{"formula": "cubic GaIr2Sc", "sg": "#225", "xc": "LDA", "lowest ω_opt(Γ) (< 0 if imaginary) [cm⁻¹]": 161.7}
{"formula": "wurtzite-derived Mg2N3P", "case": "+1% axial strain along [001] at fixed cross-section", "xc": "r²SCAN+D3(BJ)", "lowest ω_opt(Γ) (< 0 if imaginary) [cm⁻¹]": 239.7, "average ε_∞": 3.965, "isotropically averaged refractive index n(λ → ∞)": 1.991}
{"formula": "orthorhombic CNRuTi3", "sg": "#38", "xc": "PBEsol", "lowest ω_opt(Γ) (< 0 if imaginary) [cm⁻¹]": -49.01}
{"formula": "orthorhombic Ga2InP2Sb", "sg": "#44", "case": "-0.75% [010] uniaxial strain", "xc": "r²SCAN", "lowest ω_opt(Γ) (< 0 if imaginary) [cm⁻¹]": 49.77}
{"formula": "cubic NaPSr", "sg": "#216", "xc": "PBEsol", "lowest ω_opt(Γ) (< 0 if imaginary) [cm⁻¹]": 170.8, "average ε_∞": 6.105, "isotropically averaged refractive index n(λ → ∞)": 2.471, "optical anisotropy Δn (n_e − n_o)": 0.000}
{"formula": "MnFeIn2", "sg": "Fm-3m", "xc": "PBEsol", "lowest ω_opt(Γ) (< 0 if imaginary) [cm⁻¹]": 123.4}
{"formula": "BP", "sg": "P-6m2", "case": "-2% uniaxial strain along [1-100]", "xc": "GFN1-xTB (tight binding)", "lowest ω_opt(Γ) (< 0 if imaginary) [cm⁻¹]": -273.9}
{"formula": "half-Heusler CoGeV", "xc": "PET-OMat-S (machine-learned potential)", "lowest ω_opt(Γ) (< 0 if imaginary) [cm⁻¹]": 245.2, "average lattice thermal conductivity at 300 K [W/(m K)]": 22.40, "Tr(κ_L)/3 at 300 K with zero isotopic mass variance [W/(m K)]": 23.49}
{"formula": "monoclinic AlNbO4", "sg": "#13", "case": "under biaxial strain of +2% in the (100) plane, other dimensions fixed", "xc": "PBEsol", "lowest ω_opt(Γ) (< 0 if imaginary) [cm⁻¹]": 142.6, "average ε_∞": 5.062, "isotropically averaged refractive index n(λ → ∞)": 2.250}
{"formula": "hcp Ni", "sg": "#194", "xc": "PBEsol", "lowest ω_opt(Γ) (< 0 if imaginary) [cm⁻¹]": 144.3}
{"formula": "hexagonal AgF2H", "sg": "#194", "xc": "r²SCAN+D3(BJ)", "lowest ω_opt(Γ) (< 0 if imaginary) [cm⁻¹]": 11.67, "average ε_∞": 2.319, "isotropically averaged refractive index n(λ → ∞)": 1.523, "optical anisotropy Δn (n_e − n_o)": 0.032}
{"formula": "hexagonal Ba2Rh", "sg": "#186", "xc": "HSE12", "lowest ω_opt(Γ) (< 0 if imaginary) [cm⁻¹]": 10.67}
{"formula": "rhombohedral AlB2Ga2Sb5", "sg": "#160", "xc": "MACE-MPA-0 (machine-learned potential)", "lowest ω_opt(Γ) (< 0 if imaginary) [cm⁻¹]": 33.41}
{"formula": "monoclinic KLaO6Ti2", "sg": "#12", "case": "+2% [010] uniaxial strain", "xc": "r²SCAN", "lowest ω_opt(Γ) (< 0 if imaginary) [cm⁻¹]": 24.83, "average ε_∞": 3.478, "isotropically averaged refractive index n(λ → ∞)": 1.865}
{"formula": "monoclinic La3NOS2", "sg": "#12", "xc": "SevenNet-l3i5+D3(BJ) (machine-learned potential)", "lowest ω_opt(Γ) (< 0 if imaginary) [cm⁻¹]": 58.36}
{"formula": "trigonal CGaHfTa", "sg": "#164", "case": "biaxially strained by -0.5% in the (11-20) plane", "xc": "r²SCAN", "lowest ω_opt(Γ) (< 0 if imaginary) [cm⁻¹]": 59.81}
{"formula": "orthorhombic Au4HfMg2ScSr2", "sg": "#21", "xc": "r²SCAN", "lowest ω_opt(Γ) (< 0 if imaginary) [cm⁻¹]": 54.02}
{"formula": "orthorhombic MnPt2", "sg": "#71", "case": "cell parameters taken from VPt2", "xc": "r²SCAN", "lowest ω_opt(Γ) (< 0 if imaginary) [cm⁻¹]": 95.41}
{"formula": "cubic AlCuRh2", "sg": "#225", "xc": "r²SCAN", "lowest ω_opt(Γ) (< 0 if imaginary) [cm⁻¹]": 186.2}
{"formula": "AgCuGa2Te3S", "sg": "Cm", "case": "+1.5% biaxial strain in the (001) plane", "xc": "r²SCAN", "lowest ω_opt(Γ) (< 0 if imaginary) [cm⁻¹]": 44.66}
{"formula": "triclinic CsO4Se", "sg": "#2", "xc": "HSE06", "lowest ω_opt(Γ) (< 0 if imaginary) [cm⁻¹]": 34.08}
{"formula": "AlB2Sb3", "sg": "P3m1", "xc": "HSE06", "lowest ω_opt(Γ) (< 0 if imaginary) [cm⁻¹]": 57.04}
{"formula": "Li2Ga", "sg": "Cmcm", "case": "+2% uniaxial strain along [010], other dimensions held", "xc": "HSE06", "lowest ω_opt(Γ) (< 0 if imaginary) [cm⁻¹]": 78.36}
{"formula": "tetragonal Be2S4SeZn3", "sg": "#119", "xc": "PBEsol", "lowest ω_opt(Γ) (< 0 if imaginary) [cm⁻¹]": 71.98, "average ε_∞": 5.967, "average lattice thermal conductivity at 300 K [W/(m K)]": 24.18, "300 K lattice thermal conductivity (LTC) transverse to the c axis [W/(m K)]": 27.84, "Tr(κ_L)/3 at 300 K with zero isotopic mass variance [W/(m K)]": 26.49, "isotropically averaged refractive index n(λ → ∞)": 2.443}
{"formula": "tetragonal Cu4O4SSc4Se3", "sg": "#99", "xc": "r²SCAN", "lowest ω_opt(Γ) (< 0 if imaginary) [cm⁻¹]": 39.32}
{"formula": "tetragonal Co2FePd", "sg": "#99", "xc": "PBEsol", "lowest ω_opt(Γ) (< 0 if imaginary) [cm⁻¹]": 118.3}
{"formula": "trigonal BiGaInP", "sg": "#156", "case": "cell parameters taken from InGaPSb", "xc": "PBEsol", "lowest ω_opt(Γ) (< 0 if imaginary) [cm⁻¹]": 26.17}
{"formula": "tetragonal AgAu2Zn", "sg": "#123", "case": "at 12 gigapascals", "xc": "PBEsol", "lowest ω_opt(Γ) (< 0 if imaginary) [cm⁻¹]": 79.63}
{"formula": "tetragonal AuCl2Rb3", "sg": "#139", "xc": "PBEsol", "lowest ω_opt(Γ) (< 0 if imaginary) [cm⁻¹]": 22.84, "average ε_∞": 2.908, "isotropically averaged refractive index n(λ → ∞)": 1.705, "optical anisotropy Δn (n_e − n_o)": -0.060}
{"formula": "rhombohedral CaPt3SrZn", "sg": "#160", "case": "+0.75% [1-100] uniaxial strain", "xc": "r²SCAN", "lowest ω_opt(Γ) (< 0 if imaginary) [cm⁻¹]": 75.71}
{"formula": "tetragonal AlC2Ti", "sg": "#123", "xc": "PBEsol", "lowest ω_opt(Γ) (< 0 if imaginary) [cm⁻¹]": 215.5, "phonon-induced electrical resistivity parallel to the basal plane at 300 K [micro-ohm cm]": 18.23, "c-axis electron-phonon resistivity at 300 K [micro-ohm cm]": 15.90, "λ": 0.595, "300 K electron mean free path [nm]": 5.123}
{"formula": "trigonal Hf2N3Na", "sg": "#164", "case": "biaxially strained by +1% in the (0001) plane", "xc": "vdW-DF3-opt2", "lowest ω_opt(Γ) (< 0 if imaginary) [cm⁻¹]": 66.97}